Computed values

r2SCAN run on LiMnF4 (P2/c) finished: net magnetization = 0.00 Bohr magnetons per atom
HSE06+D3 run on ordered Br0.5Cl0.5O2 (P2_1) finished: net magnetization = 0.00 Bohr magnetons per atom